quartz (SiO$_{2}$) in P3$_{2}$21, #154, Al-for-Si substitution next to a S-for-O substitution, charge -1, atom: O with 1 Si at 1.58 Å and 1 Al at 1.73 Å, 1.7 Å from the defect / r²SCAN / ground-state Bader charge of O -1.62 e / O Bader charge variation ΔQ with respect to the perfect lattice 0.00 e
amorphous Al2O3 with 7.2 F per nm², surface O atom (bonded to 3 Al, and to Zr of the adsorbate; 1.7 Å below the adsorbate-free surface's top heavy atom) beside intact adsorbed ZrCl4, coverage 0.90 per nm² / r²SCAN on r²SCAN+rVV10 geometries (remark: one small patch, and a learned potential made the glass; the surface is metastable, as it has a lower form; a bond of the surface opens) / ground-state Bader charge of O -1.63 e / net Bader charge of the core-ionized oxygen atom, core-hole charge included -0.95 e
monoclinic HfO2 in P21/c, C on O's site next to Si on Hf's site, charge +2, on the O site with 3 Hf at 2.04 to 2.14 Å / r²SCAN / Bader charge on a single O atom at 1.9 Å from the defect centre -1.19 e / Bader charge on a single O atom at 2.0 Å from the defect centre -1.24 e / Bader charge on a single O atom at 2.3 Å from the defect centre -1.47 e / Bader charge on a single O atom at 2.4 Å from the defect centre -1.48 e / Bader charge on a single Hf atom at 2.7 Å from the defect centre 2.55 e / Bader charge on a single O atom at 2.7 Å from the defect centre -1.48 e